First-principles data

According to r²SCAN on r²SCAN+rVV10 geometries, a surface Zn atom (bonded to 3 O, and to C of the adsorbate; 1.1 Å below the adsorbate-free surface's top heavy atom) beside reacted GaMe3 (split into C2H6Ga (on O) and CH3 (on Zn)) on hydroxylated wz-ZnO(0001) (5.6 μ-OH nm⁻²) (coverage 0.92 × 10¹⁴ cm⁻²) (remark: the slab has an unscreened polarization field; other products may be lower) has a ground-state QTAIM charge of Zn of 1.11 e and a final-state Bader charge of Zn, including the core-hole charge of 1.69 e.